DFT results

1. tetragonal Ag1 Al1 Sc4 Se8 in P-42m, uniaxial [100] strain of -1.2%: LDA (remark: doubtful) electron effective mass m* 2.44 m0
2. orthorhombic F8 Tl1 V1 in Amm2, uniaxial [001] strain of +2%: BEEF-vdW electron effective mass m* 0.56 m0
3. monoclinic Al2 Ba1 O6 Zr1 in P2_1/c: mBJ electron effective mass m* 1.30 m0
4. Mg2HfZrN4 in P2/m, +2% biaxial strain in the (001) plane, other dimensions held: rev-vdW-DF2 (remark: doubtful) electron effective mass m* 0.40 m0
5. monoclinic As1 Au1 Cu1 K4 P1 in Cm: r²SCAN electron effective mass m* 0.37 m0
6. monoclinic As1 Cd3 Cl3 in Pm: revTPSS electron effective mass m* 0.20 m0
7. trigonal Ga1 I1 O6 Pb1 in P312: r²SCAN electron effective mass m* 0.50 m0
8. C14H10 in P21, at 2 GPa: r²SCAN+D3(BJ) (remark: doubtful) electron effective mass m* 2.20 m0